Q: What does one-shot HSE06 on r2SCAN+rVV10 orbitals and geometries give for a free-standing (011) film of 5 cation layers cut from monoclinic (P21/c) Hf0.5Zr0.5O2 (Hf and Zr in alternate planes, bare) (remark: not checked against measurements; the k-mesh can miss a band edge)?
A: The depth of the valence band maximum below the higher of the two surface vacuum levels is 7.24 eV, the IE (lower-E_vac face) is 6.85 eV, the electron affinity (EA) at the higher-vacuum-level face is 2.07 eV, the electron affinity χ at the face with the lower vacuum level is 1.67 eV and the calculated bandgap (counting any surface states) is 5.17 eV.

Task: estimate the r2SCAN+rVV10 result for a freestanding ZrO2 membrane with (-111) faces and 3 cation layers, derived from the monoclinic P21/c polymorph (relaxed in-plane lattice parameters, as-cut surface areas, clean surfaces) (remark: not checked against measurements; the k-mesh can miss a band edge).
Answer: ionisation energy I (mean of top and bottom faces) 6.93 eV, mean electron affinity of the two faces 2.85 eV and calculated bandgap (counting any surface states) 4.08 eV

Task: estimate the r2SCAN+rVV10 result for a freestanding nanosheet of polar Pmn2_1-phase HfO2 with (010) faces and 8 cation layers (clean slab, indexed to a 3.4 × 5.1 × 3.8 Å bulk cell) (remark: the same calculation in HSE06 missed its lab check; it may have no barrier to the lower form; only metastable; the k-mesh can miss a band edge).
Answer: mean bulk-based ionization potential (IP) of the top and bottom surfaces 8.39 eV